At the r2SCAN meta-GGA level, Ge6Mg4Pt7 [Im-3m] shows a Pt 5d orbital occupancy per atom of 9.0, a DOS-weighted average of E − EF over occupied Pt 5d states of -4.35 eV, a Ge 4s orbital occupancy per atom of 1.5, a DOS-weighted average of E − EF over occupied Ge 4s states of -9.59 eV, a Ge 4p orbital occupancy per atom of 3.1 and a DOS-weighted average of E − EF over occupied Ge 4p states of -4.51 eV.